Simulation summary

With r²SCAN, we obtain for a (010) thin film of WIrCo2 (t_film ≈ 9 Å, surface ∥ parent {10-10}_hex, Ru replacing the outermost Ir) an electronic density of states near the Fermi level (within about 0.2 eV) of 0.695 states/eV per atom, a spin polarization around the Fermi energy of -12.37 % and a largest on-site spin moment of 1.113 μB.
Calculations on Ba3Ga4Si2 (C2/m) with HSE06 yield an electronic density of states near the Fermi level (within about 0.4 eV) of 0.352 states/eV per atom.
With r²SCAN, we obtain for a neutral N vacancy (2-fold site) in In4Al2N3P3 (Cm) (36-atom cell) an electronic density of states near the Fermi level (within about 0.4 eV) of 0.129 states/eV per atom.
Calculations on the (110) surface of YRhPdZn (F-43m) (6.8 Å film) with r²SCAN yield an E_surf of 1.22 J/m².